Calculated properties

methylated amorphous SiO$_2$ with 2.8 Si-CH$_3$/nm² and 1.4 OH/nm² (model of SiOCH), reaction OH* + HexSH → C6H13S* + H2O (HexSH = hexanethiol), A = 1.45 nm² per cell by r²SCAN+rVV10 (remark: one patch of a glass that a learned potential made; the slab may have a lower form) => Bader charge of the reacting Si atom at the transition state 3.27 e, Bader charge of the reacting O atom at the transition state -1.33 e, Bader charge of the reacting S atom at the transition state -0.62 e, Bader charge of the reacting H atom at the transition state 0.54 e